Calculated properties

rev-vdW-DF2//r2SCAN+rVV10 gives the etch step (*N)2(*NH)SiF + HCl(g) → (*N)2SiClF···*NH2 (HCl adding across the Si-N back bond (to *NH)) on (0001) surface of β-Si3N4 terminated by OH (6.0 nm⁻²) and NH (6.0 nm⁻²) (periodic slab with a lateral area of 1.50 nm²) (remark: not checked against measurements; the surface is metastable, as it has a lower form) a reactant adsorption energy (negative if bound) of -0.34 eV.
RPBE//r2SCAN+rVV10 predicts that the etch step (*Si)2(*SiH)Si• + CH2F2(g) → (*Si)2(*SiH)SiF + CH2F(g) (the dangling bond taking F from CH2F2) on H/Si(100)-(2×1) with H-Si-Si-H dimers (periodic slab with a lateral area of 1.18 nm²) (remark: not checked against measurements) has a reactant adsorption energy (negative if bound) of 0.12 eV, a reaction energy from separated reactants to separated products of -0.50 eV, an adsorbed product complex energy with respect to the isolated reactants of -0.35 eV and a desorption energy of the gas-phase product of -0.16 eV.
rev-vdW-DF2//r2SCAN+rVV10 gives the reaction SiH3CH3(g) → SiH3* + CH3* (dissociative adsorption; SiH3 goes to the Ge rest atom and CH3 to the Ge adatom) at an adatom and the nearest rest atom (bare Ge and bare Ge) on clean Ge(111)-2×2 with adatoms (1.66 nm² cell) (remark: not checked against measurements) an adsorption energy before reaction (negative if bound) of -0.31 eV and an energy change on going from the separated reactants to the product of -0.54 eV.
ωB97M-V//r2SCAN+rVV10 gives the reaction N-H* + Ga(NMe2)3 → N-Ga(NMe2)2* + HNMe2 (first ligand exchange) on GaN(10-10) with full NH2 coverage of the surface Ga sites and full H coverage of the surface N sites (one per site) (0.99 nm² slab cell) (remark: not checked against measurements) an adsorption energy before reaction (negative if bound) of -1.37 eV, a reaction energy from separated reactants to separated products of 0.56 eV, an energy of reaction from isolated reactants to isolated products, at the best site identified of -1.25 eV, a product-complex energy relative to the separated reactants (products adsorbed, not yet desorbed) of -0.80 eV and a desorption energy of the gaseous product of 1.35 eV.
HSE06-D3(BJ)//r2SCAN+rVV10 predicts that the reaction O-Co(iPr-amd)* + H2 → O-CoH* + HiPr-amd (co-reactant's ligand exchange; following O-H* + Co(iPr-amd)2 → O-Co(iPr-amd)* + HiPr-amd; the grafted Co is bonded to one O and one OH of the surface; iPr-amd = N,N'-diisopropylacetamidinato) on hydroxylated (101) surface of α-cristobalite SiO2, 4.9 OH nm⁻², all single silanols (1.63 nm² slab cell) (remark: not checked against measurements; the reference surface isn't in its lowest form; the reference surface relaxed to a lower form) has an adsorption energy before reaction (negative if bound) of -0.08 eV, a reaction energy from separated reactants to separated products of 1.61 eV, an energy of reaction from isolated reactants to isolated products, at the best site identified of 1.43 eV, a product-complex energy relative to the separated reactants (products adsorbed, not yet desorbed) of -0.13 eV and a desorption energy of the gaseous product of 1.74 eV.
ωB97M-V//r2SCAN+rVV10 gives the ligand transfer F* + SiCl3(CH3) → Cl* + SiFCl2(CH3), which hands Cl to a top Hf atom (originally bonded to 5 F and 1 O) on amorphous HfO2 with 6.7 F per nm² (1.19 nm² cell) (remark: not checked against measurements; one patch of a glass that a learned potential made; the surface is metastable, as it has a lower form) an adsorption energy before reaction (negative if bound) of -0.79 eV, a reaction energy from the separated reactants to the separated products of -0.28 eV, a final-state energy before desorption, relative to the separated reactants of -0.83 eV and a product desorption energy of 0.55 eV.
r2SCAN+rVV10 predicts that the reaction SiH3CH3(g) → SiH2CH3* + H* (dissociative adsorption) at the two atoms of one dimer (bare Si and bare Si) on otherwise H-covered 3C-SiC(001)-2×1 (1.52 nm² cell) (remark: not checked against measurements) has an adsorption energy before reaction (negative if bound) of -0.70 eV and an energy change on going from the separated reactants to the product of -3.13 eV.
HSE06-D3(BJ)//r2SCAN+rVV10 gives the ligand transfer O* + TiF4 → O-TiF3* + F*, which hands F to a top Al atom (originally bonded to 3 O) on clean amorphous Al2O3 surface (lateral cell area of 1.11 nm²) (remark: not checked against measurements; one patch of a glass that a learned potential made) an adsorption energy before reaction (negative if bound) of -2.65 eV.
HSE06-D3(BJ)//r2SCAN+rVV10 predicts that the etch step H(g) → H (on its neighbour C), with the surface's C-C parted (the first reaction of H• near the C-C back bond of (*C)2(*CH)CH) on H-saturated diamond(100)-(2×1) dimer rows, one H per dimer atom (lateral cell area of 1.01 nm²) (remark: not checked against measurements) has an adsorption energy before reaction (negative if bound) of -0.02 eV and an energy change from the separated reactants to the product of 0.74 eV.